crystal, space group, system, functional, remark, result
GaAs (gallium monoarsenide), F-43m, "(111) CTB, a rotation twin, under 3% compressive strain along the plane's normal, counting the work against that constant stress, repeated every 35 Å", TASK on r²SCAN geometries, not checked against measurements, calculated band gap of the unfaulted crystal 1.524 eV
the reaction cyclo[CH(CH2CH3)CH2CH2CH2CH2]* → cyclo[C(CH2CH3)CH2CH2CH2CH2]* + H* on Rh(211), -, -, optB88-vdW//rev-vdW-DF2, not checked against measurements, "surface reaction energy ΔE, each adsorbate in its own cell -0.08 eV"
reduced-density amorphous InGaZnO4 (ρ = 5.53 g cm⁻³), -, "12 O atoms (those within 4 Å of the defect) at an O vacancy holding one H (charge +1; as H on metal; the missing O was bonded to 3 In and 1 Ga; nearest metals Ga at 1.9 Å, In at 2.5 Å, In at 2.5 Å, In at 2.6 Å and Ga at 3.3 Å)", DFT-r2SCAN, "not checked against measurements; a learned potential made the glass; without the cell's charged background, about 0.2 eV higher per unit of positive charge", mean initial-state O 1s core-level shift (CLS) in binding energy vs. the same atoms without the defect 0.12 eV
AlMe2Cl adsorbate on pristine Ta(110), -, "coverage 0.81 per nm², intact", r²SCAN+rVV10, "at best metastable, as a reacted form is lower in r2SCAN+rVV10", largest C-H bond length change upon adsorption 0.041 Å
ordered Hf0.5Zr0.5O2, Cmmm, substitutional chromium on the hafnium site, DFT-r2SCAN, -, "m_loc(Cr), q = +1, PAW-sphere projection 1.18 μB; m_loc(Cr), q = 0, PAW-sphere projection 1.94 μB; m_loc(Cr), q = -1, PAW-sphere projection 2.65 μB; m_loc(Cr), q = -2, PAW-sphere projection 3.29 μB; m_loc(Cr), q = -3, PAW-sphere projection 3.49 μB"
amorphous In-Ga-Zn oxide (In:Ga:Zn = 5:1:3), -, "O atom (bonded to 3 In and 1 Zn at 2.00 to 2.16 Å), defect-free, quenched sample 1", LAK on r²SCAN geometries, such values missed their lab check; a learned potential made the glass, NQCC C_Q for ¹⁷O -1.20 MHz
an O vacancy with 2 N in place of 2 O beside it near the interface of amorphous HfO2 on amorphous In2O3, -, 2.0 Å into the amorphous HfO2 from interface 1, TASK, one site in one model; a metastable level in HSE06; the same calculation in HSE06 missed its lab check, "trap energy E_T − E_V for the +2/+1 transition, with respect to the a-In2O3 valence band 1.46 eV; trap energy E_T − E_V for the +1/0 transition, with respect to the a-In2O3 valence band 1.42 eV"
N-site O substitutional in a freestanding hexagonal BN sheet, -, -, rev-vdW-DF2, the electrons may not be bound; the conduction band edge is a weakly bound state; such values missed their lab check, (−1/0) CTL below the CBM -0.55 eV
polar orthorhombic (Pca21) ZrO2 with Lu on 12.5% of the cation sites and Ta on 12.5% of the cation sites, -, "stress-free, one quasi-random Zr24Lu4Ta4O64 cell, uniform polarization reversal with the polar and spacer layers swapping roles", DFT-PBEsol, not checked against measurements; another path to the same state is lower, ferroelectric switching barrier 83.4 meV per formula unit
beta-gallium sesquioxide, C2/m, "carbon at an interstitial site, net spin 0 μB at charge +2 and 1 μB at charge +1", HISS + one-dimensional multiphonon theory with HSE06 coupling, "one charge is never the lowest (negative U); from an extrapolated curve; other routes probably dominate; such values missed their lab check badly, and real capture can be far faster", "electron-capture cross section of the +2 charge state at 300 K, direct multiphonon process 4.6e-15 cm²"
Sb_S point defect in suspended monolayer 1T-SnS2, -, -, DFT-HSE06, "a lower bound, as the guest's own compounds aren't counted; not checked against measurements", "E_form (neutral, Sn-rich, solid Sb reservoir) 1.70 eV; E_form (neutral, S-rich, solid Sb reservoir) 2.38 eV"
gas-phase negative ion formation via e⁻ + WF3Cl3 → WF3Cl2 + Cl⁻, -, -, ωB97M-V//ωB97X-D3(BJ), not checked against measurements, thermodynamic threshold (T = 0 K) -1.14 eV